According to r²SCAN, Au12C21Si2Ti28 (space group P-1) has a net moment of 0.00 μB per atom. At the HSE level, rubidium tantalate (space group Pm-3m) shows an energy of formation of -2.63 eV per atom.